{"compound": "SnHgS2", "space_group": "#156", "method": "DFT-PBEsol", "mass density [g/cm^3]": 6.025, "mean nearest-neighbor separation [angstrom]": 2.785, "a [angstrom]": 3.625, "⟨d⟩ from the Sn site to its 6 NNs [angstrom]": 2.569}
{"compound": "Sn6Si3Ge", "space_group": "R3m", "system": "at 1.5 GPa", "method": "DFT-r2SCAN", "remark": "without LO-TO splitting", "highest-frequency Γ mode without LO–TO splitting [cm-1]": 372}